{"formula": "Ir6FeMn3", "sg": "I4/mmm, tetragonal", "xc": "DFT (r2SCAN)", "net magnetic moment [μB/atom]": 0.00}
{"formula": "Ta2CaO6", "sg": "R32, rhombohedral", "xc": "DFT (r2SCAN)", "net magnetic moment [μB/atom]": 0.00}